First-principles data

Task: estimate the PBEsol result for Cd₂Zn₃S₂Te₃ [R3m] (at 0.5 gigapascals) (remark: without LO-TO splitting).
Answer: top optical phonon 314 cm-1

Task: estimate the PET-OMAD-S (machine-learned potential) result for MgPt₆Pd [Fm-3m] (remark: without LO-TO splitting).
Answer: top optical phonon 282 cm-1